Formula, Symmetry, System, Theory, Bulk elastic modulus [GPa], observed
Cs4MgBi2, P21/c, -, r²SCAN, 10, -
wollastonite (calcium metasilicate), "P-1, no. 2", -, r²SCAN, 103, "CaSiO3 (cubic perovskite, Pm-3m): bulk modulus 232 GPa (extrapolated to zero pressure, with K' = 4.8, multiple-anvil P-V-T)"
orthorhombic sodium cuprate(III), "Cmcm, no. 63", -, r²SCAN+U, 66, -
Sc2Ge2O7, Fd-3m, -, r²SCAN, 235, -
rhombohedral Sc3S2Cl2, "R-3m, no. 166", -, r²SCAN, 30, -
hexagonal Ti4GeB4N, "P63/mmc, no. 194", -, r²SCAN, 220, -
monoclinic BaLaNiNbO6, "P21/m, no. 11", -, r²SCAN+U, 133, -
2H-MoS2, P63/mmc, -, r²SCAN+rVV10, 58, bulk modulus 53.4 GPa
rhombohedral LaSn6Ru3IrTe6, "R-3, no. 148", -, r²SCAN, 88, -
ScIrSe3, P21/c, no spin, r²SCAN+rVV10, 102, -
GaIrSe3, Pnma, -, r²SCAN+rVV10, 40, -
orthorhombic YCu2, "Imma, no. 74", -, GGA-PBEsol, 93, -
tetragonal Li2HfPt2Ag, "P4/mmm, no. 123", -, GGA-PBEsol, 112, -
tetragonal Ir2Pt4InSn, "P4/mmm, no. 123", -, GGA-PBEsol, 248, -
cubic TmRhTe, "F-43m, no. 216", -, r²SCAN+rVV10, 117, -
hexagonal RhSn, "P-62m, no. 189", -, GGA-PBEsol, 151, -
trigonal Rh2WO6, "P-31m, no. 162", -, r²SCAN, 272, -
ZnBeS2, R3m, -, r²SCAN+rVV10, 88, -
tetragonal CuPN2, "I-42d, no. 122", -, r²SCAN+rVV10, 227, -
trigonal Si6As8Se3, "P31m, no. 157", -, r²SCAN+D4, 27, -
rhombohedral NaLi11P4, "R-3m, no. 166", -, r²SCAN+rVV10, 45, -
cubic PdGaAs, "F-43m, no. 216", -, r²SCAN, 112, -
monoclinic RbNaMgCl4, "P21/c, no. 14", -, r²SCAN, 27, -
trigonal AgAuHg, "P3m1, no. 156", -, r²SCAN+rVV10, 105, -